{"formula": "Sc4In2N3", "sg": "#164", "xc": "a learned potential, on slabs that it relaxed and DFT didn't", "area-weighted surface energy of the Wulff shape (MLIP-relaxed slabs, no DFT relaxation) [J/m2]": 1.07, "area fraction of the dominant facet family in the Wulff shape (MLIP-relaxed slabs, no DFT relaxation) [%]": 65, "flatness of the equilibrium crystal shape from slabs relaxed with a machine-learning potential rather than DFT": 1.62, "elongation of the Wulff polyhedron based on surface slabs relaxed by a machine-learned force field instead of DFT": 1, "Wulff shape sphericity (MLIP-relaxed slabs, no DFT relaxation)": 0.82}